{"formula": "amorphous In-Zn-O with In:Zn = 5:1", "case": "Zn atom (bonded to 4 O; 3.56 Å from the defect) at interstitial H (charge -1; as H on metal; nearest metals In at 1.8 Å, In at 2.2 Å, In at 2.8 Å, In at 3.0 Å and In at 3.3 Å)", "xc": "DFT (r2SCAN)", "remark": "not checked against measurements; a learned potential made the glass; the structure isn't a minimum in HSE06; usually not the lowest form at this charge; without the cell's charged background, about 0.2 eV higher per unit of positive charge; with the core hole its sign may differ", "Zn 1s binding energy shift without final-state effects, relative to the Zn average in the defect-free film [eV]": -0.29, "ΔEB(Zn 1s, initial state) with respect to the same site in the defect-free cell [eV]": -0.13}
{"formula": "adsorbate-free Si(111) (2×2) surface with adatoms and rest atoms", "case": "surface Si atom (bonded to H and 3 Si; 1.1 Å below the adsorbate-free surface's top heavy atom) beside reacted HBr (split into Br (on Si) and H (on Si)), coverage 0.65 per nm²", "xc": "HSE06 ΔSCF on r2SCAN+rVV10 geometries", "remark": "its lab check passed, but had no case like this; the real surface's full reconstruction is left out; other products may be lower", "Si 2p3/2 BE (vs. E_vac of the adsorbate-free surface, one-point calibration to experiment) [eV]": 104.32, "binding energy offset of the silicon 2p3/2 photoemission peak from the substrate's own peak [eV]": 0.22}
{"formula": "amorphous Ga-Zn-O with Ga:Zn = 1:1", "case": "Ga atom (bonded to 5 O; 2.60 Å from the defect) at interstitial H (charge +1; as a hydroxyl; nearest metals Zn at 2.4 Å, Ga at 2.4 Å, Zn at 2.4 Å, Ga at 2.6 Å and Zn at 3.0 Å)", "xc": "DFT (r2SCAN)", "remark": "not checked against measurements; a learned potential made the glass; without the cell's charged background, about 0.2 eV higher per unit of positive charge; with the core hole its sign may differ", "Ga 1s binding energy shift without final-state effects, relative to the Ga average in the defect-free film [eV]": 0.31, "ΔEB(Ga 1s, initial state) with respect to the same site in the defect-free cell [eV]": 0.16}
{"formula": "ordered Ga0.75Al0.25P", "sg": "No. 215", "case": "Mg in an interstitial position (Mg_i), an ordered alloy", "xc": "r2SCAN with HSE06 band edges", "remark": "a lower state may be missing", "(+2/0) transition level above the valence band [eV]": 1.78, "(+2/0) transition level below the conduction band [eV]": 0.50}
{"formula": "sixfold-coordinated site on the α-AlF3 (01-12) surface", "case": "reaction Al* + 3 F* + 2 CO(g) → Al vacancy + AlF3(CO)2(g) at a top Al atom (originally bonded to 6 F), 1.92 nm² cell", "xc": "r2SCAN+rVV10", "remark": "not checked against measurements", "energy of the overall reaction per atom removed [eV]": 4.59}
{"formula": "amorphous In-Ga oxide (In:Ga = 2:1)", "case": "O atom (bonded to 1 In and 2 Ga at 1.86 to 2.17 Å), defect-free, quenched sample 8", "xc": "r2SCAN with semicore states", "remark": "such values missed their lab check; a learned potential made the glass; the sign means little, as η is near 1", "¹⁷O C_Q [MHz]": -4.91}
{"formula": "H loss from Si3H8* to give SiH3SiHSiH3* and H* on the Si-terminated (210) facet of HfSi (axis convention b < c < a)", "xc": "RPBE//rev-vdW-DF2", "remark": "an adsorbate has partly split; the barrier may be too low, as DFT didn't follow the whole path", "Ea from the adsorbed reactant [eV]": 0.58}
{"formula": "SiH(CH3)3(ads) → Si(CH3)3(ads) + H(ads) on acetylacetonate-covered Ru(0001) (2.5 ligands/nm²)", "case": "1.59 nm² cell, acac: acetylacetonate", "xc": "r2SCAN+rVV10//rev-vdW-DF2", "remark": "the same calculation in rev-vdW-DF2 missed its lab check on clean surfaces' barriers; the barrier may be far too high, as the top wasn't joined to the reactant; no saddle, as the path falls straight to the products", "E_max(proposed path) − E(adsorbed reactant) [eV]": 0.15}
{"formula": "bixbyite In2O3", "sg": "Ia-3", "case": "Ru on In's site, charge +1, spin 1, on the In site with 6 O at a mean 2.18 Å, about Ci symmetry, nucleus: In with 6 O at 2.12 to 2.29 Å, 3.34 Å from the atom with the most spin, mean of 2 alike", "xc": "r2SCAN on HSE06 geometries", "remark": "the sign means little, as η is near 1", "indium-115 quadrupole coupling constant eQV_zz/h [MHz]": -127}
{"formula": "gaseous Ni(MeCp)F", "case": "name: fluoro(methylcyclopentadienyl)nickel", "xc": "G0W0@ωB97X-D3(BJ)//ωB97X-D3(BJ)", "remark": "not checked against measurements", "binding energy of occupied level 25, counted from the highest, with levels of like energy grouped [eV]": 18.4, "binding energy of occupied level 26, counted from the highest, with levels of like energy grouped [eV]": 18.7, "binding energy of occupied level 27, counted from the highest, with levels of like energy grouped [eV]": 22.0, "binding energy of occupied level 28, counted from the highest, with levels of like energy grouped [eV]": 23.1, "binding energy of occupied level 29, counted from the highest, with levels of like energy grouped [eV]": 24.4, "binding energy of occupied level 30, counted from the highest, with levels of like energy grouped [eV]": 27.8}
{"formula": "gas-phase dissociation Co(CO)(NO)(thf)⁻ (in loosely held pieces) → Co(NO)(thf)⁻ (as loosely held pieces) + CO", "case": "thf: tetrahydrofuran", "xc": "ωB97M-V//ωB97X-D3(BJ)", "remark": "not checked against measurements; spin-contaminated", "dissociation energy D_0 [eV]": 1.81}
{"formula": "SiBrI2(ads) → SiI2(ads) + Br(ads) on tetragonal MoSi2(110) (Mo/Si termination)", "xc": "rev-vdW-DF2", "remark": "not checked against measurements", "reaction energy E_rxn, non-interacting separate adsorbates [eV]": -0.12}